Calculated properties

compound  space group  functional  remark  formation enthalpy [eV/atom]
YAgSe2  Pmm2  MS0  -  -1.21
AuGaS2  P42/m  r2SCAN meta-GGA  -  -0.52
PdSnBi2  Cmmm  r2SCAN meta-GGA  -  0.00
Y2TiNbGe2  P-4m2  DFT (PBEsol)  -  -0.73
NiInSn  Ima2  DFT-LDA  doubtful: it includes the strain energy of another functional's geometry  -0.20
Pt4ZnCuAl2  Cmmm  N12  -  -0.76
Ga3BAs4  R3m  r2SCAN+D4  -  -0.21
RbZnBi  P-6m2  r2SCAN meta-GGA  -  -0.38
YIr3B2  P6/mmm  RPA@r2SCAN  doubtful: it includes the strain energy of another functional's geometry  -0.70
La3BiO3  C2/m  DFT (PBEsol)  -  -2.81
SrMgC4  Cmmm  DFT-LDA  doubtful: it includes the strain energy of another functional's geometry  0.40
ZrMoTe4  Pmmn  rVV10  -  -0.39